DFT results

Within SevenNet-0 (machine-learned potential), a neutral missing In atom (v_In) (site 3 of 4) in ordered InP0.875As0.125 (space group Pmmm) (32-atom cell, from the pure elements) is found to have an energy of formation of 1.3 eV.
Within OFR2, the neutral Cl self-interstitial (Cl_i) in AlSCl (space group P2_1/m) (48-atom cell, from the pure elements) (remark: doubtful: it includes the strain energy of another functional's geometry) is found to have an energy of formation of 1.3 eV.
A neutral missing Ge atom (v_Ge) (4-fold site) in Ba2Pd4AuGe3 (space group P-4m2) (30-atom cell, from the pure elements) was studied in DFT-PBEsol, where its energy of formation equals 0.9 eV.
Within PBEsol+D3(BJ), a neutral missing Si atom (v_Si) in rutile-type silicon dioxide (24-atom cell, O-rich) (remark: doubtful: it includes the strain energy of another functional's geometry) is found to have an energy of formation of 5.9 eV.
Within DFT-HSE06, a neutral missing Sb atom (v_Sb) (site 1 of 2) in In3NPSb (space group Cm) (36-atom cell, from the pure elements) (remark: doubtful: it includes the strain energy of another functional's geometry) is found to have an energy of formation of 0.7 eV.
Within DFT-PBEsol, a neutral missing Mg atom (v_Mg) (site 1 of 2) in Mg2HfZrRh4 (space group P4/mmm) (32-atom cell, from the pure elements) is found to have an energy of formation of 2.6 eV.
A neutral missing Zn atom (v_Zn) in Fe2ZnGa (space group P4/mmm) (32-atom cell, from the pure elements) was studied in DFT-PBEsol, where its energy of formation equals 1.3 eV.
A neutral missing Fe atom (v_Fe) (next to 8 Fe) in TiFe7 (space group Im-3m) (32-atom cell, Ti-rich) was studied in PET-OMat-S (machine-learned potential), where its energy of formation equals 2.5 eV.
A neutral missing P atom (v_P) in filled skutterudite ThFe4P12 (34-atom cell, from the pure elements) was studied in MACE-MPA-0 (machine-learned potential), where its energy of formation equals 2.8 eV.
A neutral I interstitial in BaFeO6I (space group P312) (27-atom cell, from the pure elements) was studied in r2SCAN+rVV10 (remark: not the ground state), where its energy of formation equals 2.9 eV.
A neutral missing Zr atom (v_Zr) (site 2 of 2) in ordered Hf0.2Zr0.8C (space group C2/m) (30-atom cell, from the pure elements) was studied in r2SCAN+rVV10, where its energy of formation equals 10.0 eV.
A neutral missing Sb atom (v_Sb) in filled skutterudite BaFe4Sb12 (34-atom cell, from the pure elements) was studied in SevenNet-0 (machine-learned potential), where its energy of formation equals 1.8 eV.
Within DFT-r2SCAN, a neutral S antisite on the Pb site (S_Pb) (site 2 of 3) in Pb3Cd3S5Se (space group P1) (24-atom cell, from the pure elements) is found to have an energy of formation of 2.1 eV.
A neutral missing Sn atom (v_Sn) (site 3 of 3) in LaTa6Sn6 (space group P6/mmm) (26-atom cell, from the pure elements) was studied in r2SCAN+SOC, where its energy of formation equals 3.6 eV.
The neutral Po self-interstitial (Po_i) in NiAs-type nickel polonide (32-atom cell, Ni-rich) was studied in DFT-r2SCAN, where its energy of formation equals 4.6 eV.
Within rev-vdW-DF2, a neutral Au-on-Ca antisite in Ca2AuCuP2 (space group P-6m2) (24-atom cell, from the pure elements) (remark: doubtful: it includes the strain energy of another functional's geometry) is found to have an energy of formation of 3.4 eV.